Computed values

PBEsol+DMFT predicts that LaFe (space group Cmcm, #63) has a long-time d-shell moment in the paramagnet (maximum over sites) of 1.541 Bohr magnetons, a maximum short-time (τ = 0) d-shell moment of 2.283 Bohr magnetons and a quasiparticle mass enhancement of 2.823.
r2SCAN meta-GGA gives MoIr2Co (space group Ama2, #40) (under uniaxial strain of +3% in the [100] direction) a lattice constant a of 4.463 Å, a cell parameter along the b axis of 9.370 Å, a lattice parameter c of 5.334 Å, a theoretical density of 16.06 g cm⁻³, an average nearest-neighbour interatomic distance of 2.625 Å and a min. Mo–1NN distance of 2.595 Å.
PET-OMat-S (machine-learned potential) gives GaInPAs (space group Pmm2, #25) an enthalpy of formation of -0.3 eV atom⁻¹.
MS-PBEl predicts that Mg2Pd6B (space group Fm-3m, #225) has an average volume per atom of 14 Å³/atom.
rVV10 predicts that MgTi3Ir2NiIn2 (space group Amm2) has a density of states within about 0.2 eV of the Fermi energy of 0.535 states/eV per atom.
DFT (PBEsol) gives Fe12GaGe3 (space group Imm2, #44) (alternating spin-up and spin-down (010) planes) an average volume per atom of 11 Å³/atom.
r2SCAN meta-GGA gives CrCo5Cu2 (space group I4/mmm) (remark: doubtful) a C13 of 129.7 GPa, a C33 of 252.1 GPa, a C44 of 128.2 GPa, a max. atomic spin moment m_s of 2.971 Bohr magnetons and a Poisson's ratio (Hill) of 0.367.
r2SCAN meta-GGA gives Ta5Mn4Ni (space group P4/mmm, #123) an average volume per atom of 14 Å³/atom.
DFT (PBEsol) gives HfGeO4 (space group I41/amd, #141) (remark: without LO-TO splitting) a highest phonon wavenumber at q = 0 (without LO–TO splitting) of 892 cm-1.
HSE06 hybrid DFT gives Ti6AgAu (space group Pm-3) a calculated electronic band gap of 0.0 eV.
r2SCAN meta-GGA gives TbPtC2 (space group Amm2, #38) (under uniaxial strain of +1% in the [100] direction) (remark: doubtful: the cells may be in different spin or electronic states, so their differences needn't come from the stated change) a density of states within about 0.2 eV of the Fermi energy of 1.183 states/eV per atom, a mean Fermi velocity ⟨v_F⟩ of 1.026 10⁵ m/s, an electron spin polarization in an energy window around E_F of -84.58 % and a max. atomic spin moment m_s of 5.686 Bohr magnetons.
MACE-MPA-0 (machine-learned potential) gives MgCd3Se3Te (space group Pmm2, #25) an average volume per atom of 24 Å³/atom.